[PBEsol+SOC] Mn4FeAl2O (space group P-3m1): density of states within about 0.2 eV of the Fermi level = 0.986 states/eV per atom, largest spin moment on one atom = 2.336 μB, largest orbital moment on one atom, in size = 0.029 μB